Computed values

Within DFT (r2SCAN), the N-decorated Σ5(001) twist GB in fcc-Ir (interstitially segregated, 2.71 solute atoms per square nanometre) is found to have a shortest N-Ir distance of 1.93 Å, a Bader charge of the N solute of -0.90 e and an expansion normal to the boundary, relative to the clean one of 0.11 Å.